With GW (G0W0 from PBE), we obtain for rhombohedral BTO (at 4 GPa) a calculated minimum direct band gap of 3.721 eV. In the lab, BaTiO3 (tetragonal, P4mm) at ambient pressure shows a smallest direct gap of 3.05 eV (single crystal, 298 K, from k^2 extrapolation, optical absorption edge).
With r2SCAN meta-GGA, we obtain for Mn2SnS4 (space group Cmmm) (+0.75% shear strain between [010] and [100]) (remark: without LO-TO splitting) a maximum zone-center phonon frequency (no LO-TO splitting) of 307 cm^-1.
With vdW-DF2, we obtain for Ga$_2$TeSe (space group P$\bar{6}$m2, No. 187) (-1.2% uniaxial strain along [11-20]) (remark: without LO-TO splitting) a maximum zone-center phonon frequency (no LO-TO splitting) of 258 cm^-1.
With EAM (force field), we obtain for L12 AuAg$_3$ (remark: without LO-TO splitting) a maximum zone-center phonon frequency (no LO-TO splitting) of 172 cm^-1.
With r2SCAN meta-GGA, we obtain for NaPN$_2$ (space group I$\bar{4}$2d, No. 122) (on the lattice of CuPN2) (remark: without LO-TO splitting) a maximum zone-center phonon frequency (no LO-TO splitting) of 1218 cm^-1.
Calculations on Cd$_2$Zn$_3$Se$_5$ (space group Imm2, No. 44) with DFT (PBEsol) yield an average volume per atom of 24 Å³ per atom.
Calculations on Au$_2$ZnSiSe$_2$S$_2$ (space group C2, No. 5) with optPBE-vdW yield an effective mass of electrons of 0.24 m_0.
With r2SCAN meta-GGA, we obtain for TaIrPtNi (space group I$\bar{4}$m2, No. 119) a near-Fermi-level density of states (DOS, window half-width ≈ 0.2 eV) of 0.672 states/eV per atom and a mean carrier speed at the Fermi energy of 3.589 10⁵ m/s.